Relaxed structures from a DFT study of Pt(MeCp)Me3 adsorbed on bare Si0.5Ge0.5(100), with buckled dimers (p(2×2))

They can include metastable forms and reference structures, such as a clean host or a free molecule. Learned potentials proposed many of the starting structures, and made any amorphous part.

A slab (C9Ge28H32PtSi28), relaxed in r2SCAN+rVV10 with the first 32 atoms held:
98
Lattice="11.0667 0 0 0 11.0667 0 0 0 31" pbc="T T F"
H 3.598 0.842 5.015
H 9.121 0.841 5.006
H 4.704 1.916 5.021
H 10.257 1.954 5.036
H 0.807 3.582 5.037
H 6.372 3.599 5.017
H 1.93 4.685 5.029
H 7.483 4.721 5.046
H 9.133 6.326 5.044
H 3.584 6.371 5
H 4.724 7.489 5.036
H 10.237 7.505 5.044
H 0.831 9.102 5.049
H 6.342 9.119 5.042
H 1.928 10.234 5.017
H 7.467 10.225 5.018
Ge 2.767 0 5.959
Ge 8.3 0 5.959
Si 0 2.767 5.959
Ge 5.533 2.767 5.959
Ge 2.767 5.533 5.959
Si 8.3 5.533 5.959
Si 0 8.3 5.959
Si 5.533 8.3 5.959
Si 1.383 1.383 7.343
Ge 6.917 1.383 7.343
Si 4.15 4.15 7.343
Ge 9.683 4.15 7.343
Si 1.383 6.917 7.343
Si 6.917 6.917 7.343
Ge 4.15 9.683 7.343
Ge 9.683 9.683 7.343
Si 5.535 0 8.723
Si 2.714 2.823 8.669
Si 0.052 5.516 8.693
Ge 5.547 5.526 8.722
Ge 2.765 8.259 8.745
Si 8.238 8.329 8.686
Ge 0.003 0.025 8.768
Ge 8.346 2.72 8.787
Ge 9.658 6.915 9.948
Ge 4.106 1.425 9.995
Si 1.355 4.134 10.133
Si 6.954 4.149 10.055
Si 1.429 9.695 10.065
Si 9.718 1.369 10.236
Ge 4.182 6.904 10.227
Ge 6.887 9.689 10.181
Si 8.307 5.55 11.328
Ge 5.579 2.776 11.409
Ge 11.055 8.301 11.376
Si 2.788 11.06 11.37
Si 0.05 2.734 11.562
Ge 2.756 5.459 11.611
Si 5.513 8.331 11.649
Ge 8.308 0.014 11.669
Ge 9.592 4.13 12.844
Si 6.993 6.848 12.795
Si 1.499 1.331 12.855
Si 9.669 9.539 12.938
Si 4.056 9.793 12.871
Ge 6.859 1.497 13.025
Ge 4.061 3.945 13.048
Ge 1.466 7.043 12.985
Si 6.182 4.8 13.61
Si 0.683 10.352 13.592
Si 10.478 6.145 13.663
Si 4.936 0.533 14.119
Ge 8.74 7.722 14.285
Ge 2.394 8.843 14.442
H 6.796 9.531 14.382
Ge 7.869 3.275 14.502
Ge 3.086 2.196 14.556
C 6.774 10.072 15.319
H 5.673 7.516 15.395
H 8.893 10.639 15.566
C 5.546 10.742 15.807
C 7.864 10.711 15.905
H 4.685 10.123 16.081
C 6.049 7.305 16.397
H 6.237 6.24 16.528
Pt 7.815 8.312 16.571
H 8.574 5.765 16.698
C 6.02 0.637 16.822
C 7.386 0.618 16.842
H 4.479 2.095 17.08
H 5.356 7.67 17.152
C 8.617 6.613 17.383
H 8.014 1.236 17.469
H 9.668 6.86 17.573
C 5.127 1.451 17.683
H 4.461 0.815 18.273
H 8.127 6.35 18.321
H 5.702 2.076 18.366
H 6.356 9.618 18.375
C 7.162 8.886 18.456
H 8.019 9.362 18.945
H 6.835 8.031 19.047

A slab (C9Ge28H32PtSi28), relaxed in r2SCAN+rVV10 with the first 32 atoms held:
98
Lattice="11.0667 0 0 0 11.0667 0 0 0 31" pbc="T T F"
H 3.598 0.842 5.015
H 9.121 0.841 5.006
H 4.704 1.916 5.021
H 10.257 1.954 5.036
H 0.807 3.582 5.037
H 6.372 3.599 5.017
H 1.93 4.685 5.029
H 7.483 4.721 5.046
H 9.133 6.326 5.044
H 3.584 6.371 5
H 4.724 7.489 5.036
H 10.237 7.505 5.044
H 0.831 9.102 5.049
H 6.342 9.119 5.042
H 1.928 10.234 5.017
H 7.467 10.225 5.018
Ge 2.767 0 5.959
Ge 8.3 0 5.959
Si 0 2.767 5.959
Ge 5.533 2.767 5.959
Ge 2.767 5.533 5.959
Si 8.3 5.533 5.959
Si 0 8.3 5.959
Si 5.533 8.3 5.959
Si 1.383 1.383 7.343
Ge 6.917 1.383 7.343
Si 4.15 4.15 7.343
Ge 9.683 4.15 7.343
Si 1.383 6.917 7.343
Si 6.917 6.917 7.343
Ge 4.15 9.683 7.343
Ge 9.683 9.683 7.343
Si 2.704 2.827 8.67
Si 0.036 5.528 8.707
Ge 5.547 5.512 8.728
Ge 2.77 8.261 8.742
Si 8.242 8.319 8.683
Si 5.546 11.052 8.711
Ge 0.01 0.043 8.761
Ge 8.345 2.721 8.791
Ge 4.099 1.395 9.959
Ge 9.639 6.923 9.983
Si 1.413 9.692 10.046
Si 1.345 4.141 10.14
Si 6.971 4.155 10.077
Si 9.734 1.386 10.239
Ge 4.181 6.896 10.224
Ge 6.892 9.675 10.173
Ge 5.533 2.752 11.372
Si 8.301 5.54 11.391
Ge 0.007 8.326 11.367
Si 2.786 11.057 11.352
Si 0.01 2.791 11.594
Ge 2.699 5.516 11.616
Si 5.555 8.279 11.64
Ge 8.373 11.023 11.636
Si 1.461 1.319 12.805
Si 4.035 9.666 12.844
Ge 9.611 4.245 12.914
Si 7.058 6.907 12.897
Ge 6.995 1.493 12.983
Ge 4.121 4.035 12.971
Ge 1.311 7.048 12.954
Si 9.659 9.485 12.986
Si 4.949 0.561 13.643
Si 6.244 4.853 13.625
Si 0.66 10.329 13.587
Si 10.494 6.129 14.134
Ge 3.218 2.128 14.311
H 1.448 4.225 14.349
Ge 2.354 8.803 14.44
Ge 7.886 3.277 14.494
Ge 8.681 7.845 14.528
C 0.95 4.248 15.311
H 0.35 2.133 15.52
C 0.277 5.477 15.814
C 0.289 3.154 15.877
H 0.898 6.329 16.106
Pt 2.751 3.326 16.469
H 5.256 2.428 16.564
H 5.141 4.204 16.629
C 10.401 3.626 16.831
C 10.39 4.994 16.829
C 4.724 3.267 17.013
H 8.954 6.549 17.111
H 1.711 1.146 17.324
H 9.772 2.995 17.443
H 3.488 1.022 17.498
C 2.618 1.656 17.645
C 9.588 5.882 17.705
H 2.876 5.574 17.823
H 4.844 3.242 18.096
C 2.455 4.599 18.089
H 1.388 4.703 18.29
H 10.235 6.528 18.306
H 8.954 5.305 18.378
H 2.543 1.976 18.683
H 2.962 4.233 18.982
